DFT results

formula, space group, functional, calculated band gap [eV], observed
MgN4TaTi2, P4/mmm, DFT (r2SCAN), 0.00, -
AgCl, Pm-3m, hybrid DFT (HSE06), 2.02, AgCl (Fm-3m): band gap 3.25 eV
YCrS3, Pnma, hybrid DFT (HSE06), 1.15, -
ordered CdGe0.5Si0.5As2, I-4, DD-r2SCANH with spin-orbit coupling, 0.96, -